Task: estimate the HSE06 on r2SCAN geometries result for slip by 1/6[11-2] on the (111) plane in Si (Fd-3m, cubic) (glide-set slip) (remark: not checked against measurements).
Answer: unstable SFE with out-of-plane relaxation only 1994 mJ/m² and generalised stacking fault energy at complete slip, with relaxation restricted to the normal direction 48.8 mJ/m²

Task: estimate the PBEsol on r2SCAN geometries result for slip by 1/2[1-10] on (111) in CdSe (F-43m) (in the shuffle set) (remark: not checked against measurements).
Answer: unstable SFE with out-of-plane relaxation only 472 mJ/m²